Calculated properties

## rhombohedral AgBi2Co2Cu3 in R3m, #160
MACE-MPA-0 (machine-learned potential) results
mean atomic volume: 17.6 A^3/atom

## In6SbAs5 in P3m1
GFN1-xTB (tight binding) results
mean atomic volume: 29.2 A^3/atom

## orthorhombic Al2AsP in Ima2, #46
PBEsol results
direction-averaged hole mass mh (harmonic mean): 0.294 m0
configurational energy (R3m ordering taken as zero): -0.757 meV per atom

## rhombohedral GeMg2O6Sn in R3, #146
rigid-ion Morse (force field) results
arithmetic mean of the Voigt and Reuss shear moduli: 78.97 GPa
VRH Young's modulus: 204.3 GPa
single-crystal elastic constant C11: 328.5 GPa
single-crystal elastic constant C12: 130.3 GPa
single-crystal elastic constant C13: 85.12 GPa
single-crystal elastic constant C33: 251.3 GPa